Computed values

PBEsol on HSE06 geometries gives a pair made of a substitutional Au atom and a substitutional N atom in diamond cubic elemental silicon (charge -1, spin 1/2, about Cs symmetry, nucleus: Si with 4 Si at 2.36 to 2.37 Å, 5.9 Å from the atom with the most spin, mean of 2 alike) (remark: the isotropic part lacks core polarization) an isotropic ²⁹Si hyperfine coupling a of -32.3 MHz and an axial ²⁹Si hyperfine coupling b (A∥ = a + 2b) of -3.65 MHz.